Task: estimate the PBEsol (partly with r2SCAN force constants) + T-matrix result for an oxygen interstitial defect in β-silicon nitride (uncharged) (remark: not checked against measurements; this method makes the pure crystal's conductivity far too high).
Answer: resonant frequency of phonon–defect scattering 5.0 THz

Task: estimate the r2SCAN + T-matrix result for a platinum atom occupying a carbon lattice site in 3C-silicon carbide [F4̄3m, no. 216] (+1 charge state with 1 unpaired e⁻) (remark: not checked against measurements; the defect's scattering is probably a little low; a weak resonance can come from the cell's size; leaves out scattering by the defect's spin or reorientation).
Answer: resonant frequency of phonon–defect scattering 2.6 THz

Task: estimate the r2SCAN + T-matrix result for a lead atom occupying an aluminum lattice site in aluminum nitride (defect charge of +1) (remark: not checked against measurements; the defect's scattering is probably a little low; a weak resonance can come from the cell's size).
Answer: resonant frequency of phonon–defect scattering 2.9 THz

Q: What does HSE06 (partly with r2SCAN force constants) + T-matrix give for a substitutional beryllium dopant in germanium (defect charge of -2) (remark: not checked against measurements; from a small supercell, whose images affect the defect strongly)?
A: The resonant frequency of phonon–defect scattering is 3.7 THz.